Computed values

rev-vdW-DF2 run on ordered Sn0.5Ge0.5Se0.5Te0.5 (Pm, #6), +1.6% strain applied along the [010] axis finished: lattice constant a = 4.547 Å, lattice constant b = 4.236 Å, lattice constant c = 11.63 Å, density = 5.899 g/cm³, mean distance to the nearest neighbour = 2.733 Å, shortest distance from Te to its first shell of neighbours = 2.748 Å